TiNbSi4 (space group P2_1/m, No. 11)
functional: SevenNet-0 (machine-learned potential)
lowest q = 0 optical phonon frequency ν_opt (minus sign if imaginary): 76.00 1/cm

Hg4SnGeSe8 (space group C2, No. 5), neutral Hg_Se (site 2 of 4), calculated in a cell of 28 atoms
functional: HSE06@PBE
remark: doubtful: the step to a band edge, which was taken from another method's bands, may not hold here
computed largest gap near E_F: 0.497 eV
computed gap between the highest occupied and lowest unoccupied levels: 0.082 eV

α-NaFeO2-type SrHfN2(11-20) surface (space group R-3m, No. 166), 4.9 Å slab
functional: HSE06@PBE
VBM depth below vacuum: 3.28 eV

Ga5P3As2 (space group I-4m2)
functional: PBE
formation energy from the elements: -0.39 eV atom⁻¹

Ti2NbMoAl12 (space group Pmmm, No. 47), Ge_Al (site 5 of 6), on 1 of 24 sublattice sites
functional: PBEsol
ΔE_sub: -0.09 eV

GaAl4As5(100) surface (space group Imm2, No. 44), 6.1 Å slab
functional: PBEsol
remark: doubtful: it includes the strain energy of another functional's geometry
surface energy γ: 0.84 J/m^2

scandium monosulfide, thin film exposing the (110) face, ~11 Å thick, outermost Sc replaced by La
functional: PBEsol
average nearest-neighbor distance: 2.557 Å
height difference Δz between the highest and lowest atoms: 9.538 Å
substituent–host NN distance in the slab: 2.578 Å

tungsten(111) surface, 4.6 Å slab
functional: CHGNet 0.3.0 (machine-learned potential)
surface energy γ: 3.00 J/m^2
expt.: W (Im-3m): mean surface energy 2.8 J/m² (solid-vapor surface)

HgTiN2 (space group P3m1, No. 156), O_N (4-fold site), on 1 of 18 sublattice sites
functional: LDA
remark: doubtful: it includes the strain energy of another functional's geometry
ΔE_sub: -1.97 eV

shandite Co3Sn2S2, In_Sn (8-fold site), on 1 of 8 sublattice sites
functional: PBEsol
lattice parameter a: 5.290 Å
c lattice constant: 12.99 Å
⟨d_NN⟩ (dopant site, 8-fold coordination): 2.714 Å
change in cell volume per atom: 0.085 %

tetrataenite (NiFe), (110) slab, 7.1 Å slab
functional: PBEsol
remark: doubtful: it includes the strain energy of another functional's geometry
surface energy γ: 2.77 J/m^2

GaAl2As3, thin film exposing the (010) face, ~12 Å thick ({110} of the parent cubic lattice), outermost As replaced by P
functional: PBE
average nearest-neighbor distance: 2.424 Å
height difference Δz between the highest and lowest atoms: 10.32 Å
substituent–host NN distance in the slab: 2.374 Å

InGaSeTe (space group R3m, No. 160), freestanding sheet, 2 monolayers
functional: PBEsol
remark: doubtful
VBM depth below vacuum: 5.62 eV

indium monosulfide (space group C2/m, No. 12), freestanding sheet, 5 monolayers
functional: r2SCAN+D4
electron affinity χ: 3.92 eV

BaAgBi(11-20) surface (space group P6_3/mmc, No. 194), 4.9 Å slab
functional: PBE
electron affinity χ: 2.79 eV

BaCoNiAs2(100) surface (space group I-4m2, No. 119), 5.9 Å slab
functional: LDA
remark: doubtful: it includes the strain energy of another functional's geometry
surface energy γ: 1.17 J/m^2